elementary step H₂O* → OH* + H* on Cl-covered Mo(110) with 8.9 preadsorbed Cl atoms per nm², 1.12 nm² cell
functional: rev-vdW-DF2
remark: the barrier may be too high, as the path starts above the reactants' lowest state; the layer rearranges into a higher form than its reference, and a lower one may exist
r(O···H) of the scissile bond in the transition structure: 1.28 Å
modulus of the imaginary harmonic frequency of the transition structure on a rigid slab: 1255 1/cm
net charge on the adsorbate at the saddle point (Bader partitioning): -0.44 e
ΔE_ZPE‡ for the forward reaction: -0.13 eV